[HSE] Ca5MgSSe5 (Cm, No. 8): lattice parameter a = 7.148 Å, unit-cell parameter b = 12.36 Å, lattice parameter c = 7.144 Å, crystal density = 3.641 g/cm³, average nearest-neighbor distance ⟨d_NN⟩ = 2.839 Å, conventional unit-cell parameter β = 109.7 °
[r²SCAN] BaSr3Ni4Si4 (I4mm, No. 107): lattice parameter a = 5.690 Å, lattice parameter c = 18.13 Å, crystal density = 4.229 g/cm³, average nearest-neighbor distance ⟨d_NN⟩ = 2.597 Å, shortest Ba–neighbor distance in the first coordination shell = 3.344 Å, longest Ba bond length in the first coordination shell = 4.030 Å
[r²SCAN] HfTi5Mo2Ga4 (C2/m, No. 12): lattice parameter a = 8.667 Å, unit-cell parameter b = 6.827 Å, lattice parameter c = 6.865 Å, crystal density = 7.652 g/cm³, average nearest-neighbor distance ⟨d_NN⟩ = 2.716 Å, conventional unit-cell parameter β = 108.3 °
[r²SCAN] In3GaAs3Sb (Pm, No. 6), +0.75% uniaxial strain along [001]: lattice parameter a = 7.500 Å, unit-cell parameter b = 4.305 Å, lattice parameter c = 7.571 Å, crystal density = 5.491 g/cm³, average nearest-neighbor distance ⟨d_NN⟩ = 2.590 Å, shortest Sb–neighbor distance in the first coordination shell = 2.649 Å
[GGA-PBEsol] Sr4Sc4In3Ga (I4mm, No. 107), +1% uniaxial strain along [110]: lattice parameter a = 6.958 Å, lattice parameter c = 15.08 Å, crystal density = 4.297 g/cm³, average nearest-neighbor distance ⟨d_NN⟩ = 3.014 Å, shortest In–neighbor distance in the first coordination shell = 2.934 Å, longest In bond length in the first coordination shell = 3.648 Å
[rVV10] VNICl3 (P-1, No. 2): lattice parameter a = 5.983 Å, unit-cell parameter b = 7.689 Å, lattice parameter c = 8.130 Å, crystal density = 3.196 g/cm³, average nearest-neighbor distance ⟨d_NN⟩ = 2.045 Å
[r²SCAN] In2GaAlSb3As (P1, No. 1), -1% biaxial strain in the (001) plane: lattice parameter a = 6.181 Å, unit-cell parameter b = 6.183 Å, lattice parameter c = 7.623 Å, crystal density = 5.317 g/cm³, average nearest-neighbor distance ⟨d_NN⟩ = 2.588 Å, shortest Al–neighbor distance in the first coordination shell = 2.475 Å
[r²SCAN] bismuth phosphate (Cmcm, No. 63), at 6 GPa: lattice parameter a = 6.883 Å, unit-cell parameter b = 6.258 Å, lattice parameter c = 7.047 Å, crystal density = 6.652 g/cm³, average nearest-neighbor distance ⟨d_NN⟩ = 1.670 Å, shortest O–neighbor distance in the first coordination shell = 1.531 Å [measured: BiPO4 (P21/m) at ambient pressure: density = 6.323 g/cm³]
[r²SCAN] Mg6AuZn (I4/mmm, No. 139): lattice parameter a = 4.574 Å, lattice parameter c = 15.28 Å, crystal density = 4.241 g/cm³, average nearest-neighbor distance ⟨d_NN⟩ = 2.896 Å
[HSE06+D3] LiI (P-3m1), +0.5% uniaxial strain along [1-100]: lattice parameter a = 4.623 Å, lattice parameter c = 7.061 Å, crystal density = 3.416 g/cm³, average nearest-neighbor distance ⟨d_NN⟩ = 2.736 Å, shortest I–neighbor distance in the first coordination shell = 2.736 Å, longest I bond length in the first coordination shell = 2.816 Å [measured: unstrained LiI (NaCl structure, Fm-3m): density = 4.061 g/cm³ (298 K, X-ray density, X-ray diffraction)]
[HSE] LiSrCuF6 (P312), +2.25% uniaxial strain along [1-100]: lattice parameter a = 5.226 Å, lattice parameter c = 5.168 Å, crystal density = 3.755 g/cm³, average nearest-neighbor distance ⟨d_NN⟩ = 1.961 Å, shortest F–neighbor distance in the first coordination shell = 1.882 Å, longest F bond length in the first coordination shell = 2.059 Å
[GGA-PBEsol] Ti4S3O3 (C2, No. 5): lattice parameter a = 5.299 Å, unit-cell parameter b = 10.23 Å, lattice parameter c = 5.304 Å, crystal density = 4.004 g/cm³, average nearest-neighbor distance ⟨d_NN⟩ = 2.127 Å, conventional unit-cell parameter β = 104.6 °
[r²SCAN+D3(BJ)] Tl2O2FI (Pmm2, No. 25): lattice parameter a = 3.766 Å, unit-cell parameter b = 4.182 Å, lattice parameter c = 7.583 Å, crystal density = 8.159 g/cm³, average nearest-neighbor distance ⟨d_NN⟩ = 2.329 Å, mean nearest-neighbour (NN) distance of fluorine for a coordination number of 2 = 2.271 Å
[r²SCAN] K2HfH6 (P-62m, No. 189): lattice parameter a = 6.317 Å, lattice parameter c = 3.257 Å, crystal density = 3.875 g/cm³, average nearest-neighbor distance ⟨d_NN⟩ = 2.137 Å, shortest K–neighbor distance in the first coordination shell = 2.643 Å, longest K bond length in the first coordination shell = 2.728 Å
[r²SCAN] Ge3C (P3m1, No. 156): lattice parameter a = 3.604 Å, lattice parameter c = 6.086 Å, crystal density = 5.577 g/cm³, average nearest-neighbor distance ⟨d_NN⟩ = 2.126 Å, shortest Ge–neighbor distance in the first coordination shell = 2.006 Å, longest Ge bond length in the first coordination shell = 2.445 Å
[r²SCAN] Si3Ge2Sn (I-4m2, No. 119), -3.6% uniaxial strain along [001]: lattice parameter a = 4.062 Å, lattice parameter c = 16.53 Å, crystal density = 4.241 g/cm³, average nearest-neighbor distance ⟨d_NN⟩ = 2.426 Å, shortest Sn–neighbor distance in the first coordination shell = 2.572 Å, longest Sn bond length in the first coordination shell = 2.572 Å
[r²SCAN] BeHgZn2S4 (R3m): lattice parameter a = 3.784 Å, lattice parameter c = 38.05 Å, crystal density = 4.948 g/cm³, average nearest-neighbor distance ⟨d_NN⟩ = 2.266 Å, shortest S–neighbor distance in the first coordination shell = 2.078 Å, longest S bond length in the first coordination shell = 2.523 Å
[r²SCAN] CdAg2Zn (C2/m, No. 12): lattice parameter a = 6.036 Å, unit-cell parameter b = 6.033 Å, lattice parameter c = 3.779 Å, crystal density = 9.497 g/cm³, average nearest-neighbor distance ⟨d_NN⟩ = 2.846 Å, mean nearest-neighbour (NN) distance of cadmium for a coordination number of 12 = 2.906 Å
[r²SCAN] TiPtSi (F-43m, No. 216), at 6 GPa: lattice parameter a = 5.810 Å, crystal density = 9.180 g/cm³, average nearest-neighbor distance ⟨d_NN⟩ = 2.516 Å, shortest Pt–neighbor distance in the first coordination shell = 2.516 Å, longest Pt bond length in the first coordination shell = 2.516 Å, change in cell volume = -3.058 %
[r²SCAN] MgZn3O4 (R-3m, No. 166), at 8 GPa: lattice parameter a = 2.971 Å, lattice parameter c = 29.10 Å, crystal density = 6.368 g/cm³, average nearest-neighbor distance ⟨d_NN⟩ = 2.094 Å, shortest Zn–neighbor distance in the first coordination shell = 2.108 Å, longest Zn bond length in the first coordination shell = 2.117 Å
[r²SCAN] Sn2Ge3Se2Te3 (R3m, No. 160): lattice parameter a = 4.196 Å, lattice parameter c = 55.38 Å, crystal density = 5.877 g/cm³, average nearest-neighbor distance ⟨d_NN⟩ = 2.831 Å
[r²SCAN] InBiO2 (R-3m, No. 166): lattice parameter a = 3.352 Å, lattice parameter c = 20.72 Å, crystal density = 8.789 g/cm³, average nearest-neighbor distance ⟨d_NN⟩ = 2.255 Å
[r²SCAN] MgZn2In2O6 (R3m): lattice parameter a = 3.416 Å, lattice parameter c = 41.55 Å, crystal density = 5.705 g/cm³, average nearest-neighbor distance ⟨d_NN⟩ = 1.999 Å
[HSE] Mg4TeSe3 (Pm-3m, No. 221): lattice parameter a = 5.597 Å, crystal density = 4.372 g/cm³, average nearest-neighbor distance ⟨d_NN⟩ = 2.799 Å, shortest Mg–neighbor distance in the first coordination shell = 2.799 Å, longest Mg bond length in the first coordination shell = 2.799 Å